First-principles data

According to r2SCAN, Ba6Ga10Al2O23(O2) (C2) has a density of 4.94 g/cm3, a signed distance to the hull of all other phases (positive above) of 29 meV/atom and a cohesive energy of 5.27 eV per atom.
At the r2SCAN level, Zr36Au17C17PS (Cm) shows a density of 9.31 g/cm3, a signed distance to the hull of all other phases (positive above) of 94 meV/atom, a cohesive energy of 6.33 eV per atom and a N(E_F) of 0.74 per eV per atom.
According to r2SCAN+rVV10, NaPt3In5Ga (P-3m1) has a density of 9.18 g/cm3, a cohesive energy of 4.07 eV per atom and a N(E_F) of 0.416 per eV per atom.
According to r2SCAN, Pd6Si2As (P-62m) has a density of 9.70 g/cm3, a signed distance to the hull of all other phases (positive above) of 44 meV/atom, a cohesive energy of 4.65 eV per atom and a N(E_F) of 0.17 per eV per atom.